Computed values

Calculations on AlAu2GeLa (P4/nmm) with DFT (r2SCAN) yield an interband part of Im ε(ω) at a photon energy of 3 eV of 11 and an interband part of Im ε(ω) at a photon energy of 5 eV of 8.5.
With DFT (r2SCAN), we obtain for AuSnV6 (Pm-3) an interband part of Im ε(ω) at a photon energy of 3 eV of 18 and an interband part of Im ε(ω) at a photon energy of 5 eV of 7.7.
Calculations on Zr5NiPb3 (P63/mcm) with DFT (r2SCAN) yield an interband part of Im ε(ω) at a photon energy of 3 eV of 15 and an interband part of Im ε(ω) at a photon energy of 5 eV of 11.
With DFT (r2SCAN), we obtain for La4N3O (Pm-3m) an interband part of Im ε(ω) at a photon energy of 3 eV of 3.0 and an interband part of Im ε(ω) at a photon energy of 5 eV of 4.8.
With DFT (r2SCAN), we obtain for AuLa4Pt3 (Pmm2) an interband part of Im ε(ω) at a photon energy of 3 eV of 12 and an interband part of Im ε(ω) at a photon energy of 5 eV of 8.2.
With DFT (r2SCAN), we obtain for HfPdTi (P4/mmm) an interband part of Im ε(ω) at a photon energy of 0.5 eV of 43, an interband part of Im ε(ω) at a photon energy of 0.75 eV of 41, an interband part of Im ε(ω) at a photon energy of 1 eV of 31, an interband part of Im ε(ω) at a photon energy of 1.25 eV of 29, an interband part of Im ε(ω) at a photon energy of 1.5 eV of 33 and an interband part of Im ε(ω) at a photon energy of 2 eV of 30.
Calculations on Ag8Ga6Sn (R-3) with DFT (r2SCAN) yield an interband part of Im ε(ω) at a photon energy of 3 eV of 7.4 and an interband part of Im ε(ω) at a photon energy of 5 eV of 3.5.
Calculations on Ag8BiSe6 (R-3) with DFT (r2SCAN) yield an interband part of Im ε(ω) at a photon energy of 0.5 eV of 3.7, an interband part of Im ε(ω) at a photon energy of 0.75 eV of 1.8, an interband part of Im ε(ω) at a photon energy of 1 eV of 2.1, an interband part of Im ε(ω) at a photon energy of 1.25 eV of 1.3, an interband part of Im ε(ω) at a photon energy of 1.5 eV of 0.73 and an interband part of Im ε(ω) at a photon energy of 2 eV of 6.9.
With DFT (r2SCAN), we obtain for Fe2GaRu (F-43m) an interband part of Im ε(ω) at a photon energy of 3 eV of 20 and an interband part of Im ε(ω) at a photon energy of 5 eV of 7.8.
Calculations on Cu9LaZn3 (C2/m) with DFT (r2SCAN) yield an interband part of Im ε(ω) at a photon energy of 3 eV of 11 and an interband part of Im ε(ω) at a photon energy of 5 eV of 6.0.
Calculations on CaRh2 (Fd-3m) with DFT (r2SCAN) yield an interband part of Im ε(ω) at a photon energy of 3 eV of 10 and an interband part of Im ε(ω) at a photon energy of 5 eV of 5.1.
Calculations on MgTaZr2 (Pmmm) with DFT (r2SCAN) yield an interband part of Im ε(ω) at a photon energy of 3 eV of 14 and an interband part of Im ε(ω) at a photon energy of 5 eV of 9.3.
Calculations on La3Ni8Sc (R3m) with DFT (r2SCAN) yield an interband part of Im ε(ω) at a photon energy of 3 eV of 18 and an interband part of Im ε(ω) at a photon energy of 5 eV of 8.5.
Calculations on Ag2MgSn2Sr (P-3m1) with DFT (r2SCAN) yield an interband part of Im ε(ω) at a photon energy of 3 eV of 17 and an interband part of Im ε(ω) at a photon energy of 5 eV of 5.3.
With DFT (r2SCAN), we obtain for GaLa2Pd3Si4 (P-4m2) an interband part of Im ε(ω) at a photon energy of 0.5 eV of 49, an interband part of Im ε(ω) at a photon energy of 0.75 eV of 27, an interband part of Im ε(ω) at a photon energy of 1 eV of 19, an interband part of Im ε(ω) at a photon energy of 1.25 eV of 19, an interband part of Im ε(ω) at a photon energy of 1.5 eV of 20 and an interband part of Im ε(ω) at a photon energy of 2 eV of 16.
Calculations on Ir4SiP (P4/mmm) with DFT (r2SCAN) yield an interband part of Im ε(ω) at a photon energy of 3 eV of 15 and an interband part of Im ε(ω) at a photon energy of 5 eV of 9.4.
Calculations on VRhSb (F-43m) with DFT (r2SCAN) yield an interband part of Im ε(ω) at a photon energy of 0.5 eV of 45, an interband part of Im ε(ω) at a photon energy of 0.75 eV of 20, an interband part of Im ε(ω) at a photon energy of 1 eV of 12, an interband part of Im ε(ω) at a photon energy of 1.25 eV of 20, an interband part of Im ε(ω) at a photon energy of 1.5 eV of 13 and an interband part of Im ε(ω) at a photon energy of 2 eV of 13.
With DFT (r2SCAN), we obtain for Cu5Mg2Zn (P4/mmm) an interband part of Im ε(ω) at a photon energy of 3 eV of 13 and an interband part of Im ε(ω) at a photon energy of 5 eV of 4.9.
Calculations on Ir5Si2SnY2 (P4/mbm) with DFT (r2SCAN) yield an interband part of Im ε(ω) at a photon energy of 0.5 eV of 31, an interband part of Im ε(ω) at a photon energy of 0.75 eV of 23, an interband part of Im ε(ω) at a photon energy of 1 eV of 17, an interband part of Im ε(ω) at a photon energy of 1.25 eV of 19, an interband part of Im ε(ω) at a photon energy of 1.5 eV of 14 and an interband part of Im ε(ω) at a photon energy of 2 eV of 15.
With DFT (r2SCAN), we obtain for NiRuScY (P4mm) an interband part of Im ε(ω) at a photon energy of 0.5 eV of 107, an interband part of Im ε(ω) at a photon energy of 0.75 eV of 72, an interband part of Im ε(ω) at a photon energy of 1 eV of 42, an interband part of Im ε(ω) at a photon energy of 1.25 eV of 24, an interband part of Im ε(ω) at a photon energy of 1.5 eV of 19 and an interband part of Im ε(ω) at a photon energy of 2 eV of 13.
Calculations on Cu2DyGe2 (I4/mmm) with DFT (r2SCAN) yield an interband part of Im ε(ω) at a photon energy of 3 eV of 13 and an interband part of Im ε(ω) at a photon energy of 5 eV of 10.
With DFT (r2SCAN), we obtain for As3GaRh4Sr2 (P-4m2) an interband part of Im ε(ω) at a photon energy of 0.5 eV of 71, an interband part of Im ε(ω) at a photon energy of 0.75 eV of 46, an interband part of Im ε(ω) at a photon energy of 1 eV of 35, an interband part of Im ε(ω) at a photon energy of 1.25 eV of 26, an interband part of Im ε(ω) at a photon energy of 1.5 eV of 23 and an interband part of Im ε(ω) at a photon energy of 2 eV of 13.
With DFT (r2SCAN), we obtain for C4NiZr6 (Cmcm) an interband part of Im ε(ω) at a photon energy of 0.5 eV of 56, an interband part of Im ε(ω) at a photon energy of 0.75 eV of 46, an interband part of Im ε(ω) at a photon energy of 1 eV of 34, an interband part of Im ε(ω) at a photon energy of 1.25 eV of 24, an interband part of Im ε(ω) at a photon energy of 1.5 eV of 20 and an interband part of Im ε(ω) at a photon energy of 2 eV of 13.
With DFT (r2SCAN), we obtain for Ir12Sc2Si7 (P-6) an interband part of Im ε(ω) at a photon energy of 0.5 eV of 41, an interband part of Im ε(ω) at a photon energy of 0.75 eV of 32, an interband part of Im ε(ω) at a photon energy of 1 eV of 26, an interband part of Im ε(ω) at a photon energy of 1.25 eV of 31, an interband part of Im ε(ω) at a photon energy of 1.5 eV of 33 and an interband part of Im ε(ω) at a photon energy of 2 eV of 24.
Calculations on Ag7Ba3Mg2 (R-3m) with DFT (r2SCAN) yield an interband part of Im ε(ω) at a photon energy of 3 eV of 4.2 and an interband part of Im ε(ω) at a photon energy of 5 eV of 4.4.
With DFT (r2SCAN), we obtain for Co3Ni2 (R-3m) an interband part of Im ε(ω) at a photon energy of 3 eV of 16 and an interband part of Im ε(ω) at a photon energy of 5 eV of 4.1.
With r2SCAN+rVV10, we obtain for Pd3VTe4 (R3m) an interband part of Im ε(ω) at a photon energy of 3 eV of 11 and an interband part of Im ε(ω) at a photon energy of 5 eV of 4.0.
With DFT (r2SCAN), we obtain for V5W11 (P4/mmm) an interband part of Im ε(ω) at a photon energy of 3 eV of 21 and an interband part of Im ε(ω) at a photon energy of 5 eV of 23.
With DFT (r2SCAN), we obtain for CaMg2Au2In2 (R-3m) an interband part of Im ε(ω) at a photon energy of 3 eV of 12 and an interband part of Im ε(ω) at a photon energy of 5 eV of 5.0.
With DFT (r2SCAN), we obtain for Hf3Pd (Cmcm) an interband part of Im ε(ω) at a photon energy of 0.5 eV of 56, an interband part of Im ε(ω) at a photon energy of 0.75 eV of 54, an interband part of Im ε(ω) at a photon energy of 1 eV of 43, an interband part of Im ε(ω) at a photon energy of 1.25 eV of 33, an interband part of Im ε(ω) at a photon energy of 1.5 eV of 32 and an interband part of Im ε(ω) at a photon energy of 2 eV of 25.
Calculations on Li3Rh2Al4 (P-3m1) with DFT (r2SCAN) yield an interband part of Im ε(ω) at a photon energy of 0.5 eV of 64, an interband part of Im ε(ω) at a photon energy of 0.75 eV of 38, an interband part of Im ε(ω) at a photon energy of 1 eV of 19, an interband part of Im ε(ω) at a photon energy of 1.25 eV of 12, an interband part of Im ε(ω) at a photon energy of 1.5 eV of 9.2 and an interband part of Im ε(ω) at a photon energy of 2 eV of 7.1.
Calculations on Au4MnPd4 (I4/mmm) with DFT (r2SCAN) yield an interband part of Im ε(ω) at a photon energy of 3 eV of 12 and an interband part of Im ε(ω) at a photon energy of 5 eV of 4.8.